According to GGA-PBE, Ca3PbF8 (space group Cmmm, no. 65) (+3% (001) biaxial strain, out-of-plane dimension fixed) has a mean distance to the nearest neighbour of 2.448 Å, a shortest distance from Pb to its first shell of neighbours of 2.563 Å and a longest distance from Pb to its first shell of neighbours of 2.602 Å.